Simulation summary

[r2SCAN+D3(BJ)-ATM] Mo8Ta [I4/mmm], +1.5% shear strain between [001] and [100]: theoretical electronic band gap = 0.0 eV
[GAM] AlZnCa [C2/m]: theoretical electronic band gap = 0.0 eV
[WC] VWGe2Si2 [P4mm]: theoretical electronic band gap = 0.0 eV
[HSE06 hybrid DFT] LiRuF6 [P312], -1.2% biaxial strain in the (0001) plane: theoretical electronic band gap = 3.5 eV
[HSE06 hybrid DFT] AlRhMo [Imm2], on the lattice of MoRhCu: theoretical electronic band gap = 0.0 eV
[rVV10] mercurous fluoride [I4/mmm]: theoretical electronic band gap = 1.2 eV
[AM05] Bi3Rh4Mn4Sb [P-43m]: theoretical electronic band gap = 0.0 eV
[r2SCAN meta-GGA] ScNaS2 [P-3m1]: theoretical electronic band gap = 2.0 eV
[HSE06 hybrid DFT] BeKAs [P-6m2]: theoretical electronic band gap = 1.7 eV
[BEEF-vdW] SC16 gallium arsenide, +3% uniaxial strain along [001]: theoretical electronic band gap = 0.0 eV; vs measured: unstrained GaAs (zincblende, F-43m): band gap 1.43 eV
[WC] AuLaNaAs [F-43m]: theoretical electronic band gap = 0.3 eV
[HSE06 hybrid DFT] MoAlB4 [P6/mmm], -1.6% uniaxial strain along [1-100]: theoretical electronic band gap = 0.0 eV